Task: estimate the PET-OMat-S (machine-learned potential) result for PdNi2Au3Sn6 (space group P-3m1).
Answer: minimum optical phonon frequency ω_min at the Γ point (imaginary modes negative) 36.37 cm-1

Task: estimate the SevenNet-l3i5 (machine-learned potential) result for tetragonal NiCo2Rh (space group P4mm, no. 99).
Answer: minimum optical phonon frequency ω_min at the Γ point (imaginary modes negative) 106.7 cm-1

Task: estimate the PET-OMAD-S (machine-learned potential) result for orthorhombic GaZr2Y (space group Cmcm, no. 63).
Answer: minimum optical phonon frequency ω_min at the Γ point (imaginary modes negative) 60.53 cm-1

Q: What does PBEsol give for hexagonal IrZrP (space group P-62m, no. 189)?
A: The minimum optical phonon frequency ω_min at the Γ point (imaginary modes negative) is 66.46 cm-1.